Simulation summary

We ran r²SCAN+rVV10 on a $\mathrm{In_{Sn}}$ center in distrontium stannate (Sr$_{2}$SnO$_{4}$) (Cmce) (1 in 4) and found that its ΔE$_{sub}$ is 2.69 eV.
When Al substituting for Ga in BiGaTeO6 (P312) (1 in 6) is calculated with DFT (LDA) (remark: doubtful: it includes the strain energy of another functional's geometry), the ΔE$_{sub}$ is -3.11 eV.
We ran DFT-PBEsol on a $\mathrm{Fe_{Ti}}$ center in LN-type zinc metatitanate (1 in 8) (remark: doubtful: two programs disagree under PBEsol) and found that its ΔE$_{sub}$ is 6.48 eV.
When a $\mathrm{Fe_{Sn}}$ center in rock salt tin(II) selenide (1 in 16) is calculated with MACE-MPA-0 (machine-learned potential), the ΔE$_{sub}$ is 1.54 eV.